Calculated properties

When the (110) face of Ca₂AuN (calcium gold nitride) (Cmcm, No. 63) (6.8 Å film) is calculated with PET-OMat-S (machine-learned potential), the specific surface energy is 0.91 J/m^2. We ran PET-MAD-S 1.6 (machine-learned potential) on the (010) surface of Ba4SbBr5 (C2/m) (4.9 Å film) and found that its specific surface energy is 0.26 J/m^2. We ran mBEEF on the (010) face of NiSnSb (nickel tin antimonide) (Pmn2₁, No. 31) (10.9 Å film) (remark: doubtful: it includes the strain energy of another functional's geometry) and found that its specific surface energy is 1.24 J/m^2. When the (110) face of Ti₂Se (titanium selenide) (C2/m, No. 12) (9.8 Å film) is calculated with DFT (r2SCAN), the specific surface energy is 1.43 J/m^2. We ran DFT (r2SCAN) on the (001) face of lithium hexafluorophosphate (LiPF₆) (Fm3̄m, No. 225) (14.6 Å film) and found that its specific surface energy is 0.13 J/m^2. When the (112̄0) face of EuAuAs (europium gold arsenide) (P6₃/mmc, No. 194) (4.4 Å film) is calculated with HISS (remark: doubtful: it includes the strain energy of another functional's geometry), the specific surface energy is 0.91 J/m^2. We ran optB86b-vdW on the (100) face of intermetallic SrAu₂Zn₂ (I4/mmm, No. 139) (8.4 Å film) (remark: doubtful: it includes the strain energy of another functional's geometry) and found that its specific surface energy is 0.98 J/m^2. We ran DFT (PBEsol) on the (001) face of RbLiBr₂ (rubidium lithium bromide) (Immm, No. 71) (7.7 Å film) and found that its specific surface energy is 0.22 J/m^2. When the (100) surface of Sr2Au2Al (Fdd2) (10.8 Å film) is calculated with r2SCAN+D4+SOC (remark: doubtful: it includes the strain energy of another functional's geometry), the specific surface energy is 0.78 J/m^2. When the (112̄0) face of Co₂Ni₂InSb (cobalt nickel indium antimonide) (P6̄m2, No. 187) (8.5 Å film) is calculated with DFT (r2SCAN) (remark: not the ground state; doubtful), the specific surface energy is 1.11 J/m^2. We ran DFT (PBEsol) on the (11-20) surface of RuCo3Ni3 (R3m) (3.8 Å film) and found that its specific surface energy is 2.79 J/m^2. When the (110) surface of Cs2NaTiBr6 (Fm-3m) (7.7 Å film) is calculated with DFT-LDA (remark: doubtful: it includes the strain energy of another functional's geometry), the specific surface energy is 0.27 J/m^2. When the (100) face of ScIn₄N₅ (scandium indium nitride) (I4/m, No. 87) (10.9 Å film) is calculated with DFT (PBEsol), the specific surface energy is 1.22 J/m^2. When the (100) surface of Sc4Bi2O (I4/mmm) (8.6 Å film) is calculated with DFT (r2SCAN), the specific surface energy is 1.06 J/m^2. When the (100) surface of Mg2AuGaSe4 (I-42m) (5.9 Å film) is calculated with DFT-LDA (remark: doubtful: it includes the strain energy of another functional's geometry), the specific surface energy is 0.73 J/m^2. We ran CHGNet 0.3.0 (machine-learned potential) on the (100) face of LiEuO₂ (lithium europium oxide) (Pnma, No. 62) (11.3 Å film) and found that its specific surface energy is 0.89 J/m^2. We ran DFT (PBEsol) on the (100) face of Zn₃Mg₂S₄Se (I4̄m2, No. 119) (3.9 Å film) and found that its specific surface energy is 0.45 J/m^2. When the (001) face of Zr₄TaN₄ (zirconium tantalum nitride) (I4/m, No. 87) (6.9 Å film) is calculated with hybrid DFT (HSE06) (remark: doubtful: it includes the strain energy of another functional's geometry), the specific surface energy is 1.71 J/m^2. We ran hybrid DFT (HSE06) on the (112̄0) face of ZrLaSbO₆ (P312, No. 149) (8.1 Å film) and found that its specific surface energy is 1.24 J/m^2. When the (110) face of intermetallic MgPt₈ (I4/mmm, No. 139) (17.6 Å film) is calculated with HISS (remark: doubtful: it includes the strain energy of another functional's geometry), the specific surface energy is 2.05 J/m^2. When the (100) surface of LaIr2GeP (P4/nmm) (8.3 Å film) is calculated with DFT (r2SCAN), the specific surface energy is 1.14 J/m^2. When the (100) surface of Cs2CuAuCl2Br4 (I4/mmm) (14.9 Å film) is calculated with DFT (PBEsol), the specific surface energy is 0.13 J/m^2. When the (100) surface of Y5SnSe4 (I4/m) (13.7 Å film) is calculated with hybrid DFT (HSE06) (remark: doubtful: it includes the strain energy of another functional's geometry), the specific surface energy is 0.76 J/m^2. When the (100) face of intermetallic ZrNbGa (P4/nmm, No. 129) (7.6 Å film) is calculated with GAM (remark: doubtful: it includes the strain energy of another functional's geometry), the specific surface energy is 2.37 J/m^2. When the (11-20) surface of Hf4InGaN2 (P-6m2) (6.4 Å film) is calculated with hybrid DFT (HSE06) (remark: doubtful: it includes the strain energy of another functional's geometry), the specific surface energy is 1.89 J/m^2. When the (112̄0) face of KTlO₂ (potassium thallium oxide) (R3̄m, No. 166) (8.6 Å film) is calculated with DFT-LDA (remark: doubtful: it includes the strain energy of another functional's geometry), the specific surface energy is 0.83 J/m^2. When the (110) face of intermetallic FeRh₅Ga₄ (P4/mmm, No. 123) (8.4 Å film) is calculated with BEEF-vdW (remark: doubtful: it includes the strain energy of another functional's geometry), the specific surface energy is 1.34 J/m^2. We ran LAK on the (100) face of AuSnAs (gold tin arsenide) (C2, No. 5) (6.7 Å film) (remark: doubtful: it includes the strain energy of another functional's geometry) and found that its specific surface energy is 0.49 J/m^2. We ran DFT (PBEsol) on the (010) face of Sc₄GaN₅ (scandium gallium nitride) (Immm, No. 71) (8.9 Å film) and found that its specific surface energy is 1.18 J/m^2. We ran hybrid DFT (HSE06) on the (0001) surface of D024 ZrPt3 (P63/mmc) (20.8 Å film) (remark: doubtful: it includes the strain energy of another functional's geometry) and found that its specific surface energy is 2.04 J/m^2. When the (100) face of CaMgTaN₃ (calcium magnesium tantalum nitride) (P2₁/m, No. 11) (11.5 Å film) is calculated with PET-MAD-S 1.6 (machine-learned potential), the specific surface energy is 2.14 J/m^2. When the (101) surface of Mg4ZrAg5 (P4/mmm) (12.4 Å film) is calculated with HSE12s (remark: doubtful: it includes the strain energy of another functional's geometry), the specific surface energy is 1.11 J/m^2.